Simulation summary

compound, system, functional, remark, result
amorphous Ga-Zn mixed oxide with a molar Ga-to-Zn ratio of 1:1, "Ga atom (neighbours O at 1.80, 1.83 and 1.89 Å; H at 1.65 Å; nearest metal Zn at 3.11 Å; 1.65 Å from the defect) at an O vacancy holding one H (charge -1; as H on metal; the missing O was bonded to 2 Ga and 2 Zn; nearest metals Ga at 1.7 Å, Zn at 2.1 Å, Ga at 2.3 Å, Zn at 2.4 Å and Zn at 2.8 Å)", LAK ΔSCF on r2SCAN geometries, "not checked against measurements; a learned potential made the glass; it may ionize in a larger cell; metals trap two of the electrons; without the cell's charged background, about 0.2 eV higher per unit of positive charge", core-level Ga 2p binding-energy shift (relative to its element's mean in the defect-free film) -0.21 eV
Si3N4/Al0.25Ga0.75N structure with polar interfaces, Ga atom (bonded to 3 N at 1.95 to 2.02 Å; 1.8 Å from the defect's centre; 4.0 Å into the Al0.25Ga0.75N from the interface at the N face (000-1) of Al0.25Ga0.75N) at an N vacancy (charge -1; 3.3 Å into the Al0.25Ga0.75N from the interface at the N face (000-1) of Al0.25Ga0.75N) in a stack, HSE06 ΔSCF, atoms' shifts narrowly missed their lab check; one small model of the interface, core-level Ga 2p binding-energy shift (relative to the mean line inside the Al0.25Ga0.75N without the defect) -0.35 eV
amorphous In-Ga mixed oxide with a molar In-to-Ga ratio of 1:5, "Ga atom (neighbours O at 1.83, 1.97, 1.99, 2.00, 2.08 and 2.26 Å; nearest metal Ga at 2.83 Å; 2.69 Å from the defect) at interstitial H (charge +1; as a hydroxyl; nearest metals Ga at 2.4 Å, Ga at 2.6 Å, Ga at 2.7 Å, In at 2.8 Å and In at 2.9 Å)", HSE06 ΔSCF on r2SCAN geometries, "not checked against measurements; a learned potential made the glass; without the cell's charged background, about 0.2 eV higher per unit of positive charge", core-level Ga 2p binding-energy shift (relative to its element's mean in the defect-free film) -0.08 eV
amorphous 3:1:1 indium-gallium-zinc oxide, nearest metal to an H on metal at an O vacancy holding one H (charge +1), HSE06 ΔSCF on r2SCAN geometries, "not checked against measurements; a learned potential made the glass; without the cell's charged background, about 0.2 eV higher per unit of positive charge; some sites include a lasting rearrangement of the glass", "core-level Ga 2p binding-energy shift (relative to its element's mean in the defect-free film, mean over 8 sites where that is Ga) 0.13 eV; core-level Ga 2p binding-energy shift (relative to its element's mean in the defect-free film, lowest of 8 sites where that is Ga) -0.39 eV; core-level Ga 2p binding-energy shift (relative to its element's mean in the defect-free film, highest of 8 sites where that is Ga) 0.65 eV; core-level Ga 2p binding-energy shift (relative to its element's mean in the defect-free film, mean over the 3 sites where it's bonded to 3 O and 1 H) 0.03 eV; core-level Ga 2p binding-energy shift (relative to its element's mean in the defect-free film, mean over the 5 sites where it's bonded to 4 O and 1 H) 0.20 eV; core-level In 3d binding-energy shift (relative to its element's mean in the defect-free film, mean over 10 sites where that is In) 0.15 eV"